Calculated properties

nickel disilicide (NiSi<sub>2</sub>), non-close-packed step running along [11-2] on the (111) surface, fluorite phase, stoichiometric step one trilayer high, modelled on the unreconstructed (597) vicinal surface with 13.3 Å wide terraces capped by a full Si–Ni–Si trilayer, edge termination favoured by PBEsol at midpoint chemical potentials, minimum coordination 5 at Si by RPBE on rescaled PBEsol geometries (remark: the same calculation in r2SCAN+rVV10 missed its lab check) -> step formation energy per period 844 meV, step formation energy per length 125.8 meV/Å
platinum (Pt) (Fm-3m, No. 225), [011] step on the (100) surface, vicinal model: unreconstructed (11 -1 1), single-height steps, terrace width = 15.2 Å by r2SCAN+rVV10 on rescaled PBEsol geometries (remark: this method missed its lab check; not converged with the slab's thickness or the k-mesh) -> step formation energy per period 37 meV, step formation energy per length 13.1 meV/Å